Calculated properties

According to r2SCAN + SOC, 3R-GaSe has an intrinsic carrier density at 900 K of 8.7e+15 cm^-3.
At the HSE06 + SOC level, ScCu4In (F-43m) shows an intrinsic carrier density at 300 K of 1.5e+20 cm^-3, an intrinsic carrier density at 600 K of 1.9e+20 cm^-3 and an intrinsic carrier density at 900 K of 2.5e+20 cm^-3.
At the r2SCAN + SOC level, CuSbAs<sub>2</sub> (I-42d) (remark: The undoped crystal's own electrons and holes change the coefficient by 10 μV/K or more up to 10²⁰ per cm³ at 300 K, up to 10²⁰ at 600 K and up to 10²¹ at 900 K, and the second set's often at heavier doping and lower temperature too. Those values hang on the overlap, and on giving electrons and holes the same relaxation time. r2SCAN can close a real gap. HSE06 gives these bands no gap) shows an intrinsic carrier density at 300 K of 1.6e+20 cm^-3, an intrinsic carrier density at 600 K of 2e+20 cm^-3 and an intrinsic carrier density at 900 K of 2.7e+20 cm^-3.
At the r2SCAN + SOC level, Ba2AuN (R-3m) (remark: The undoped crystal's own electrons and holes change the coefficient by 10 μV/K or more up to 10¹⁸ per cm³ at 600 K and up to 10¹⁹ at 900 K, and the second set's often at heavier doping and lower temperature too. Those values, of which some even have their sign reversed, hang on the gap, and on giving electrons and holes the same relaxation time. r2SCAN usually makes a gap too narrow. HSE06 gives these bands a gap of 0.93 eV) shows an intrinsic carrier density at 600 K of 2.5e+17 cm^-3 and an intrinsic carrier density at 900 K of 4.2e+18 cm^-3.